| Compound | Space group | System | lab value | Functional | Remark | Calculated energy band gap [eV] |
|---|---|---|---|---|---|---|
| CaY3 | - | (0001) film, about 11 Å thick ({0001} on the underlying hexagonal axes), with Mg for the outermost Ca | - | HSE | - | 0.0 |
| ZnCaP | #12 | (001) face, slab thickness = 12.5 Å | - | HSE | - | 1.4 |
| AlCu5Ni6 | #71 | (001) face, slab thickness = 16.0 Å | - | HSE | - | 0.0 |
| In2Zr6N | #225 | (111) face, slab thickness = 15.4 Å | - | GGA-PBEsol | - | 0.0 |
| Mn4HfP2 | #136 | (100) face, slab thickness = 10.1 Å | - | GGA-PBEsol | doubtful | 0.0 |
| ordered Cd0.5Zn0.5O | #1 | - | - | WC | - | 0.0 |
| BaTlSb | P63mc | (10-10) surface, 12.6 Å film | - | HSE | - | 0.7 |
| TaVW4 | P4/mmm | (110) surface, 8.9 Å film | - | HSE | - | 0.0 |
| pyrite-type PbO2 | - | (110) face, slab thickness = 7.6 Å | bulk PbO2 (β, P42/mnm): optical gap = 1.7 eV | HSE12s | - | 1.0 |
| ordered Nb2.5Ta0.5Ge2 | #83 | - | - | LDA | - | 0.0 |
| Sc2Se3 | #62 | - | Sc2Se3 (Fddd): band gap = 2.13 eV | r²SCAN0 | - | 1.9 |
| HfTiCN | #123 | (110) face, slab thickness = 8.8 Å | - | optB88-vdW | - | 0.0 |
| Cu5Au | #189 | - | - | r²SCAN+SOC | - | 0.0 |
| NbScSi | #139 | (100) face, slab thickness = 7.7 Å | - | HISS | - | 0.0 |
| PtCaH4 | #71 | (001) face, slab thickness = 10.2 Å | - | HISS | - | 2.9 |
| Zr5CaN6 | #12 | (010) face, slab thickness = 14.6 Å | - | HISS | - | 0.0 |
| Ru2Cr | #62 | (010) face, slab thickness = 8.0 Å | - | vdW-DF2 | - | 0.0 |
| La2AgCu | Pmn21 | (010) surface, 7.5 Å film | - | HSE | - | 0.0 |
| MoSc3N4 | #13 | (010) face, slab thickness = 12.4 Å | - | HSE | - | 0.3 |
| InZnZr2 | #139 | - | - | HSE | - | 0.0 |
| Ba2ZnCdO2S2 | Cm | - | - | HSE | - | 3.3 |
| Zn3Hg2S4Se | #8 | (010) face, slab thickness = 5.9 Å | - | HSE | - | 2.5 |
| Al3Ga2P2Sb3 | #8 | - | - | GW (G₀W₀@r²SCAN) | - | 1.0 |
| InSb2Te4 | #166 | - | - | LDA | - | 0.0 |
| W3V2Ta | #123 | (110) face, slab thickness = 8.8 Å | - | GGA-PBEsol | - | 0.0 |
| LaCu2InO4 | P-3m1 | (11-20) surface, 7.2 Å film | - | HSE | - | 2.0 |
| AuPdSc2 | #123 | - | - | r²SCAN+SOC | - | 0.0 |
| CoIrSrB2 | #119 | - | - | HSE | - | 0.0 |
| La2Cu3Si | P63/mmc | (10-10) surface, 4.8 Å film | - | vdW-DF-cx | - | 0.0 |
| RhIrLaAs2 | #129 | (100) face, slab thickness = 8.6 Å | - | HSE | - | 0.0 |
| Al2VTi | #139 | (100) face, slab thickness = 11.6 Å | - | HSE | - | 0.0 |
| InAl5P2BiAs3 | P1 | - | - | M06-2X | - | 3.5 |